Calculated properties

Q: What does optB88-vdW//rev-vdW-DF2 give for the reaction Ni(EtCp)2* → Ni(cyclo[C(CHCH3)CHCHCHCH])(EtCp)* + H* on Al/Ni-terminated NiAl(110) precovered with 1.8 CH3CH(CH2)CH3 per nm² (supercell area of 1.64 nm²) (remark: the same calculation in rev-vdW-DF2 missed its lab check on clean surfaces' barriers)?
A: The transition-state energy relative to the adsorbed reactant is 0.81 eV.

Task: estimate the r2SCAN+rVV10//rev-vdW-DF2 result for the reaction HfH(cyclo[CCHCHCHCH])Cp(NH)Cl* → HfH(cyclo[CCHCHCHCH])Cp(NH)* + Cl* on Hf/N-terminated HfN(100) (remark: the same calculation in rev-vdW-DF2 missed its lab check).
Answer: transition-state energy relative to the adsorbed reactant 0.18 eV

Q: What does optB88-vdW//rev-vdW-DF2 give for the reaction HCOOH* → COOH* + H* on Ir(211) precovered with 9.1 CO per nm² (1.09 nm² cell) (remark: the same calculation in rev-vdW-DF2 missed its lab check on clean surfaces' barriers)?
A: The transition-state energy relative to the adsorbed reactant is 0.81 eV and the transition-state energy relative to the separately adsorbed products is 1.10 eV.

Q: What does optB88-vdW//rev-vdW-DF2 give for bond scission in SiH3N(CH3)2* to give N(CH3)2* and SiH3* on the CoSi(100) slab terminated by Co and Si and precovered with silicon at 13.7 atoms/nm² (supercell area of 1.17 nm²) (remark: the same calculation in rev-vdW-DF2 missed its lab check on clean surfaces' barriers)?
A: The transition-state energy relative to the adsorbed reactant is 0.47 eV and the transition-state level on the energy profile, with the gas-phase reactant as zero is -0.53 eV.